Calculated properties

O dangling bond (backed by one Si) near the interface of SiO2 on Si(110), 5.8 Å deep in a-SiO2, measured from interface 1; HSE06 (remark: one site in one model; shallow levels aren't counted); thermodynamically stable charge state across the entire band gap of Si: -1 e